Calculated properties

| Crystal | Symmetry | System | Functional | Remark | Surface energy [J/m2] |
|---|---|---|---|---|---|
| Zr2NiP2 | P63/mmc | (11-20) surface, 3.7 Å film | MACE-MPA-0 (machine-learned potential) | - | 1.78 |
| CoS4Ti2(010) | #12 | d_slab = 5.0 Å | r²SCAN | doubtful | 0.76 |